DFT results

overall reaction Ru(CO)5 (g) → Ru (s) + 5 CO (g)
functional: CCSD(T) with measured sublimation enthalpies
reaction enthalpy at 298 K: 1.84 eV

reaction Mo(N(CH3)2)4(g) + 3 BH3(g) → Mo(s) + 3 BH2N(CH3)2(g) + HN(CH3)2(g) + H2(g)
functional: ωB97M(2) with measured sublimation enthalpies
remark: the same calculation in ωB97M-V missed its lab check
reaction enthalpy at 298 K: -6.91 eV